DFT results

| crystal | system | theory | remark | result |
|---|---|---|---|---|
| α-cristobalite SiO2(101) with a single-silanol density of 4.9 nm⁻² | band of the antisymmetric C-H stretch of CH3 bonded to Si (6 modes per cell) at the reacting site before the step O-SiMe3* + SiCl4 → O-SiCl3* + SiMe3Cl (earlier: SiMe3(NMe2) binds at O-H and loses NMe2 as HNMe2), 1.6 nm² cell | GGA-PBEsol | not checked against measurements | infrared intensity I_⊥ (per cell, field perpendicular to the surface plane) 7.8 km/mol |
| β-Si3N4(0001) with surface densities of 6.0 nm⁻² for NH2 and 6.0 nm⁻² for NH | band of the Si-N stretch of NH bonded to Hf and Si (mixed with the twist of NH2 bonded to Hf and Si; one mode per cell) at the reacting site after the step N-H* + N-Hf(NH2)3* → (N)2Hf(NH2)2* + NH3 (earlier: HfCl4 binds at N-H and loses Cl as HCl, then NH3 replaces the grafted group's Cl with NH2, releasing HCl (three times)), 1.5 nm² cell | GGA-PBEsol | not checked against measurements; the product may have lower forms | infrared intensity I_⊥ (per cell, field perpendicular to the surface plane) 34 km/mol |
| Si(100)-(2×1):H with one H bonded to each Si of every dimer | band of the bend of SiH bonded to three Si (10 modes per cell) at the reacting site before the step Si-H* + Ir(acac)3 → Si-Ir(acac)2* + Hacac, 1.2 nm² cell | GGA-PBEsol | not checked against measurements; rough, from few k-points | IR intensity per cell summed over both in-plane directions 2900 km/mol |
| amorphous InGaZnO4 with 6.9 OH per nm² | band of the symmetric N-C stretch of CH2 bonded to C and N (mixed with the C-C stretch of CH3 bonded to C; rock of CH3 bonded to C; the higher in wavenumber of 2 such; one mode per cell) at the reacting site before the step O-SiH2(NEt2)* + H2O → O-SiH2(OH)* + HNEt2 (earlier: SiH2(NEt2)2 binds at O-H and loses NEt2 as HNEt2), 1.2 nm² cell | GGA-PBEsol | not checked against measurements; one small patch, and a learned potential made the glass; rough, from few k-points | IR intensity per cell summed over both in-plane directions 31 km/mol |
| bare Mo(110) surface | band of the in-plane vibration of H bonded to three Mo (mixed with the up-and-down vibration of H bonded to three Mo; 4 modes per cell) at the reacting site after the step H2 → H* + H* (H2 dissociates at a bond to H), 1.1 nm² cell | GGA-PBEsol | not checked against measurements; the product may have lower forms | infrared intensity I_⊥ (per cell, field perpendicular to the surface plane) 0.8 km/mol |
| HfO2(-111) (monoclinic, hydroxylated, terminal OH 2.3/nm², bridging OH 2.3/nm²) | band of the symmetric Ru-C stretch of CH bonded to two C and Ru (mixed with the bend of OH bonded to Hf and Ru; one mode per cell) at the reacting site after the step O-H* + Ru(EtCp)(dmpd) → O-Ru(EtCp)* + Hdmpd (dmpd = 2,4-dimethylpentadienyl), 1.3 nm² cell | r2SCAN+rVV10 | not checked against measurements; the product may have lower forms | infrared intensity I_⊥ (per cell, field perpendicular to the surface plane) 4.5 km/mol |
| bare Ir(111) surface | band of the C-H stretch of CH bonded to two C and Co (5 modes per cell) at the reacting site after the step CoCp(CO)2 → Co(C5H5)(CO)* + CO*, 1.0 nm² cell | r2SCAN+rVV10 | not checked against measurements; the product may have lower forms | infrared intensity I_⊥ (per cell, field perpendicular to the surface plane) 0.3 km/mol |